- barium cadmium oxide (Ba4CdO5) (I4/m, No. 87): HSE06 computed band gap 3.48 eV
- SnBrI (Pnma, No. 62): vdW-DF2 (remark: doubtful) hole mass (harmonic mean over directions) 0.970 m_e
- potassium lanthanum antimonide (KLaSb) (Imm2, No. 44), pressurized to 6 GPa: PET-MAD-S 1.6 (machine-learned potential) volume 30.8 Å³/atom
- yttrium ruthenium tin germanide (Y3RuSn3Ge2) (P-62m, No. 189), uniaxial strain ε = +1.5% along [1-100]: HSE06 density of states within about 0.2 eV of the Fermi level 0.393 states/eV per atom, energy relative to the unstrained cell -1.548 meV/atom, uniaxial stress, positive in tension -0.878 GPa